Crystal  Symmetry  System  Theory  Remark  E_surf [J/m²]
Pt2 Sr1 Zn4  #136  (100)-oriented surface, 11.5-Å-thick slab  HISS  doubtful: it includes the strain energy of another functional's geometry  1.3
Ru1 Si1 Y1  #129  (100)-oriented surface, 6.2-Å-thick slab  DFT-r2SCAN  -  1.8
Ge2 La1 Mn1 Nb1  #119  (100)-oriented surface, 4.0-Å-thick slab  BEEF-vdW  doubtful: it includes the strain energy of another functional's geometry  1.5
Co4 Fe1  #87  (110)-oriented surface, 4.4-Å-thick slab  PET-OMat-S (machine-learned potential)  -  2.5
Au3 Ni4  #139  (001)-oriented surface, 12.1-Å-thick slab  DFT-PBEsol  -  1.1
BaSr4Zn  P4/mmm  (101) surface, 11.6 Å film  DFT-r2SCAN  -  0.5
Ir1 O4 Ru1  #109  (100)-oriented surface, 9.5-Å-thick slab  SevenNet-0 (machine-learned potential)  -  1.0
Al3 Mg2 Rh1  #194  (10-10)-oriented surface, 13.6-Å-thick slab  DFT-HSE06  doubtful: it includes the strain energy of another functional's geometry  1.0
Al1 Hf1 Ni1 Pd1  #164  (10-10)-oriented surface, 10.8-Å-thick slab  r²SCAN+rVV10  -  2.7
As1 In3 S2  #71  (100)-oriented surface, 7.9-Å-thick slab  DFT-HSE06  doubtful: it includes the strain energy of another functional's geometry  0.3
Mo1 Ta1 W4  #164  (10-10)-oriented surface, 11.7-Å-thick slab  EAM (force field)  -  2.9
B2 C1 Nd1 Rh2  #139  (100)-oriented surface, 3.8-Å-thick slab  PBEsol+SOC  -  2.0
Cu8 Sn1  #139  (110)-oriented surface, 11.0-Å-thick slab  DFT-HSE06  doubtful: it includes the strain energy of another functional's geometry  1.5
C3 Hf1 Nb2  #164  (10-10)-oriented surface, 5.5-Å-thick slab  r²SCAN+SOC  -  3.7
Ba3 F3 N1  #11  (010)-oriented surface, 6.0-Å-thick slab  PET-MAD-S 1.6 (machine-learned potential)  -  0.6
Mo1 Ti5 Zn4  #123  (110)-oriented surface, 4.5-Å-thick slab  DFT-r2SCAN  -  2.0